DFT results

GGA-PBEsol run on La4PS7 (space group P-4m2) finished: density of states within about 0.4 eV of the Fermi level = 0.173 states/eV per atom